Computed values

[r2SCAN meta-GGA] Cs5KTi2O7 (P21): net spin moment = 0.00 μB per atom
[r²SCAN with the gap of HSE06, with independent particles] Au3Si4P4H (P63mc): Im(ñ) of the film at 248 nm = 2.76, film refractive index at 248 nm = 3.29
[r²SCAN, for the best-conducting or the mean polarisation] CuZnSe2 (R3m): lowest plasmon energy (best-conducting or mean polarization) = 1.95 eV
[r²SCAN+D4] GeTe (germanium telluride) (Cmc21), (100) slab: E_surf = 0.27 J m-2
[HSE06+D3] TlAg2NbSe4 (I-42m): theoretical Eg (direct) = 0.76 eV, theoretical Eg^SOC = 0.75 eV, calculated density = 6.28 g/cm³, E_compound − E_competing phases = 145 meV/atom
[HSE06 hybrid DFT] Sr2Ga2O5 (Ima2): heat of formation = -2.40 eV/atom
[strained cells' levels (r²SCAN, without spin-orbit coupling)] Cs2NaPd3IrTe6 (R-3m), temperature: 300, bands: hse06, carriers: holes, doping: 19: valence-band deformation potential = 1.3 eV
[r²SCAN+rVV10] Pt2ThSe4 (I41/a): calculated density = 9.73 g/cm³, E_compound − E_competing phases = 70 meV/atom, E_coh = 5.22 eV/atom
[DD-r²SCANH with spin-orbit coupling] GeSiC2 (Pmc21): Eg^dir − Eg (DD-r2SCANH) = 0.49 eV
[linear response in r²SCAN] YRu3B2 (P6/mmm), spin-orbit: if heavy: electron-phonon coupling strength from r²SCAN with any correction for spin-orbit interaction = 0.67
[strained cells' levels (r²SCAN, without spin-orbit coupling)] InS (indium monosulfide) (P63/mmc), temperature: 900, bands: hse06, carriers: holes, doping: 19: valence-band deformation potential = 2.7 eV
[r2SCAN meta-GGA] K2HgCd3Te5 (P-1): mean atomic volume = 37.5 Å3/atom
[PBEsol, with independent particles] PaAu2Sn (Fm-3m), gap: HSE06: thickness needed to block 193 nm light to OD 3 = 48 nm, film refractive index at 193 nm = 1.56, Im(ñ) of the film at 193 nm = 2.24
[r2SCAN meta-GGA] CaMgN (C2/m): net spin moment = 0.00 μB per atom
[r²SCAN+rVV10] Sn3SbTe2 (Immm): principal plasma energy ratio ħω_p,mid/ħω_p,max = 0.73, total solar absorptance of a smooth, flat surface = 28 %, −ε′/ε″ (350 nm) = 1.88, spectral reflectance at 350 nm = 78 %, ΔR between polarizations at 350 nm = 0 points
[r²SCAN+rVV10] Se8S (C2): Young's modulus (Y) = 27 GPa